First-principles data

r2SCAN+rVV10 run on fluorinated α-Al2O3 (0001) surface with an F coverage of 15.3 nm⁻², reaction AlI* + 2 F* → Al vacancy + AlF2I(g) at a top Al atom (originally bonded to 3 O and 3 F), 1.37 nm² cell (remark: not checked against measurements) finished: energy cost of releasing the etch product from the surface into the gas phase = 3.25 eV
ωB97M-V//r2SCAN+rVV10 run on fluorinated β-Ga2O3 (010) surface with an F coverage of 11.6 nm⁻², reaction Ga(CH3COO)3* → Ga vacancy + Ga(CH3COO)3(g) at a top Ga atom (originally bonded to 3 F and 2 O), 1.37 nm² cell (remark: not checked against measurements; a state may be metastable; the surface is metastable, as it has a lower form) finished: energy cost of releasing the etch product from the surface into the gas phase = 5.74 eV
r2SCAN+rVV10 run on amorphous-phase HfOF2, reaction HfBr* + 3 F* → Hf vacancy + HfF3Br(g) at a top Hf atom (originally bonded to 6 F), 1.39 nm² cell (remark: not checked against measurements; one site of one small amorphous model) finished: energy cost of releasing the etch product from the surface into the gas phase = 2.85 eV
ωB97M-V//r2SCAN+rVV10 run on β-ZrF4 (100) surface, reaction ZrBr3* + F* → Zr vacancy + ZrFBr3(g) at a top Zr atom (originally bonded to 6 F), 1.54 nm² cell (remark: not checked against measurements; a state may be metastable) finished: energy cost of releasing the etch product from the surface into the gas phase = 2.89 eV